{"formula": "A15 Mo3Pt", "case": "Au_Pt center, substitution level 1/8", "xc": "HSE06", "electronic density of states near the Fermi level (within about 0.4 eV) [states/eV per atom]": 0.770}
{"formula": "Zr3PdCu2Al3", "sg": "P31m", "xc": "r²SCAN", "electronic density of states near the Fermi level (within about 0.4 eV) [states/eV per atom]": 0.504}
{"formula": "Mg12AuIn3", "sg": "P4/mmm, no. 123", "case": "neutral V_Mg center (site 2 of 5), 32 atoms/cell", "xc": "PBEsol", "remark": "doubtful", "electronic density of states near the Fermi level (within about 0.4 eV) [states/eV per atom]": 0.438}
{"formula": "TiPt2S2Se4", "sg": "P-3m1, no. 164", "case": "neutral V_S center, 36 atoms/cell", "xc": "GFN1-xTB (tight binding)", "remark": "doubtful: it relaxed to a cell whose proportions differ from the given one's by over 8%", "electronic density of states near the Fermi level (within about 0.4 eV) [states/eV per atom]": 1.021}